Calculated properties

| Compound | Symmetry | Case | Method | Remark | Result |
|---|---|---|---|---|---|
| TiPtSi | F-43m | temperature: 300, bands: hse06, carriers: holes, doping: 19 | phonons at Γ and the response to a field (r²SCAN) | - | AMSET input static dielectric constant ε0 21.5; effective polar phonon energy 37 meV |
| LuCo2Si2 | I4/mmm | - | r2SCAN | - | computed band gap 0.00 eV |
| Ga2CdGeN4 | Pmn21, No. 31 | temperature: 300 | r²SCAN+rVV10 | - | r2SCAN-BTE phonon thermal conductivity at 300 K, maximised over all directions 49.21 W/(m·K); directionally averaged lattice thermal conductivity κl at 300 K for a monoisotopic composition (Peierls–Boltzmann equation, r2SCAN) 47.91 W/(m·K); four-phonon contribution to the total scattering rate of heat-carrying phonons at 300 K (BTE, r2SCAN) 3.5 %; phonon mean free path at which the normalized cumulative κL reaches 0.5 (BTE with r2SCAN, T = 300 K) 504.7 nm; a-axis lattice thermal conductivity at 300 K (r2SCAN, phonon BTE) 46.23 W/(m·K); lattice contribution to the thermal conductivity along b at 300 K (Boltzmann transport, r2SCAN meta-GGA) 39.10 W/(m·K) |
| Ta5TiC3N | P1, No. 1 | - | r2SCAN | - | net magnetization 0.00 μB per atom |
| K4TaNb3B8O24 | R-3, No. 148 | spin polarization neglected | r2SCAN | - | D_calc 3.60 g/cm3; E_coh 6.41 eV per atom |
| Nb3ZrO6 | R-3, No. 148 | gap: HSE06, wavelength: 331, period: 91, width: 27, height: 136 | Meep, on r²SCAN with the gap of HSE06 | - | wire-grid polarizer extinction ratio at 331 nm 26.3 dB; wire-grid polarizer transmittance at 331 nm 67 % |
| Ni2Nb5B5(011) surface | Cmcm, No. 63 | spin polarization neglected | r2SCAN | - | WF 4.16 eV |
| calcium stannate (CaSnO3) | Pnma, No. 62 | (121) facet | r2SCAN | - | surface energy σ 1.45 J m-2 |
| KY2S3 | P-3m1 | - | r2SCAN | - | smallest eigenvalue of the plasma frequency tensor 0.70 eV; ratio of the two largest principal plasma energies (smaller/larger) 1; solar absorptance of a flat surface 64 %; daylight transmittance at a film thickness of 10 nm 87 %; −ε′/ε″ (633 nm) 0.33; R at 633 nm 29 % |
| tetragonal germanium phosphide | I4mm, No. 107 | - | r2SCAN | - | bulk modulus K 86 GPa |
| GeBrF | Pna21, No. 33 | - | r2SCAN | without LO-TO splitting | highest-frequency Γ mode without LO–TO splitting 424 cm⁻¹ |
| Pt4PdS5(121) surface | P42/m, No. 84 | - | r2SCAN | - | IP 5.64 eV |
| MnFe3GeSi3 | R3 | - | r2SCAN | - | maximum local moment m_max 2.45 μ_B; magnetic polarization J 0.00 T; magnitude of the spin polarization at the Fermi level 0.00 %; lowest energy among non-FM spin configurations, referenced to FM -9 meV per magnetic atom |
| Nd2CaTe8Se2 | P-4m2, No. 115 | - | vdW-DF3-opt2 | 4f moments left out | net magnetization 0.00 μB per atom |
| BiTlO2 | I-4, No. 82 | - | r2SCAN | - | computed smallest direct gap 2.25 eV |
| IrYCa4 | I4/m, No. 87 | - | r2SCAN | - | net magnetization 0.00 μB per atom |